compound & system & functional & remark & distance from the attacked Sn to the leaving O [Å] & distance from the attacked Sn to the molecule's attacking H [Å] & distance from the molecule's attacking H to the transferred H [Å] & distance from the leaving O to the transferred H [Å] \\
\hline
ZnSnO3 glass & reaction Sn-O + H2 → Sn-H + H-O of one molecule with one Sn-O bond, at one 1.96 Å bond picked for a low transition state, with the attacked Sn bonded to 5 O, and the leaving O to 2 Zn and 1 Sn at angles of 104° and 124° to the bond, with the molecule beside it, before it reacts & r2SCAN+rVV10 & a learned potential made the glass & 1.97 & 2.78 & 0.75 & 1.89 \\